According to GGA-PBEsol, the (11-20) facet of rhombohedral Ag6Al intermetallic (space group No. 148) (11.3 Å film) has a surface energy of 1.19 J/m2.

According to HSE12s, monoclinic Nb4WAl intermetallic (space group No. 12) has an atomic volume of 17.2 Å^3/atom.

According to GGA-PBEsol, Co-site Mn (site 1 of 3) in monoclinic Ir3Co4Ag intermetallic (space group No. 10) (1 in 16) has a length of lattice vector a of 4.517 Å, a cell length b of 5.305 Å, a c-axis lattice parameter of 4.522 Å, a mean dopant-site bond length (CN = 12) of 2.650 Å and a relative change in volume per atom of 0.324 %.

According to r²SCAN, VPd2 (space group C2/m) has a calculated band gap Eg of 0.00 eV.